reaction Ru(chd)* + O* → Ru* + cyclo[CH(O)CH2CH2CHCHCH]* on Ru(10-15), chd: 1,3-cyclohexadiene | harmonic transition-state theory on optB88-vdW//rev-vdW-DF2 (remark: the same calculation in rev-vdW-DF2 missed its lab check on barriers; the barrier may be too low, as DFT didn't follow the whole path; the barrier may be far too high, as the path may not begin at the reactant's lowest pose; only an estimate, as no saddle converged) | log10 of the forward rate constant in s⁻¹ (200 °C, per site at unit coverages) -4.8 | log10 of the forward rate constant in s⁻¹ (300 °C, per site at unit coverages) -1.6 | log10 of the forward rate constant in s⁻¹ (400 °C, per site at unit coverages) 0.6 | log10 of the backward rate constant in s⁻¹ (300 °C, per site at unit coverages) 10.5
the reaction MoH2Cp2* → MoH2(cyclo[CCHCHCHCH])(Cp)* + H* on Mo(110) precovered with 1.7 (Cp) per nm², 1.75 nm² cell | harmonic transition-state theory on RPBE//rev-vdW-DF2 (remark: may be too fast, as any rise to the separated fragments isn't counted) | log10 of the forward rate constant in s⁻¹ (200 °C) 3.8 | log10 of the forward rate constant in s⁻¹ (300 °C) 5.4 | log10 of the forward rate constant in s⁻¹ (400 °C) 6.5 | log10 of the reaction probability per collision from the gas (300 °C, if the layer doesn't block it) -0.3